Computed values

When In3PSb2 in P3m1 is calculated with PET-OMAD-S (machine-learned potential), the elastic stiffness c44 is 18.27 GPa and the highest Gamma-point phonon wavenumber of the calculated cell is 291.5 1/cm. We ran DFT (LDA) on Ta4MoWCo2 in P4/nmm (2 + 2 superlattice) and found that its magnetic moment per atom is 0.20 μ_B/atom.